Simulation summary

## Bi1 Mg8 (I4/mmm), (001) face, 8.9 Å thick film
r²SCAN+D3(BJ) results
surface energy γ: 0.83 J m-2

## Al4 Co1 Ni2 (C2/m), (001) face, 12.4 Å thick film
MACE-MPA-0 (machine-learned potential) results
surface energy γ: 2.02 J m-2